Calculated properties

We ran DFT-PBEsol on Co3Si in P63/mmc and found that its volume is 10.3 Å³/atom.

When Sr2SeS in P4/mmm is calculated with DFT-PBE, the volume is 29.6 Å³/atom.

We ran PET-OMat-S+D3(BJ) (machine-learned potential) on As2Sb2Se3Te3 in P-1 and found that its volume is 27.0 Å³/atom.

We ran PET-OMat-S (machine-learned potential) on Si2CGe in P3m1 and found that its volume is 15.8 Å³/atom.